DFT results

transition-state theory on r²SCAN+rVV10 (no better than guessing on published processes) gives the initial uptake of bis(ethylcyclopentadienyl)ruthenium after the inhibitor aniline (100 Pa; a full layer wherever it stays) on bare Ru(0001) versus amorphous Ta2O5 with 4.7 OH per nm² (precursor at 10 Pa) (remark: this method missed its lab check on sticking probabilities; first steps on ideal surfaces, not a film's selectivity; one patch of a glass that a learned potential made; the limits are for a further step that takes 1 s or no time; the slab has a lower form; this approach missed its lab check on selectivity; uptake on Ru(0001) may be too high; uptake on Ta2O5 is rough) a minimum log10 ratio of the uptake rate on Ru(0001) to that on Ta2O5 at 150 °C of 0.0 and an upper bound on log10 of the uptake-rate ratio, Ru(0001) to Ta2O5, at 150 °C of 10.2.